Computed values

Compound, Space group, System, Functional, Remark, E_surf [J/m²]
BaSi, Cmcm, "(100) surface, 5.0 Å film", DFT-PBEsol, -, 0.75
rhombohedral zinc silicon nitride(11-20) surface, "R3m, No. 160", 9.2 Å thick, DFT-PBEsol, -, 1.22
monoclinic FeCo2Pt(010) surface, "C2/m, No. 12", 5.2 Å thick, PET-OMat-S (machine-learned potential), -, 2.19
trigonal GaAl2Sb3(11-20) surface, "P3m1, No. 156", 8.8 Å thick, DFT-PBE, -, 0.50
CdHgS2, P3m1, "(11-20) surface, 8.3 Å film", PW91, -, 0.27
zincblende aluminum nitride(110) surface, -, 10.8 Å thick, PBEsol+D3(BJ), doubtful: it includes the strain energy of another functional's geometry, 2.86
cubic cesium zirconium iodide(111) surface, -, 20.0 Å thick, WC, doubtful: it includes the strain energy of another functional's geometry, 0.05
L12 Au3Cu(111) surface, -, 4.6 Å thick, PBE+D3, doubtful: it includes the strain energy of another functional's geometry, 1.53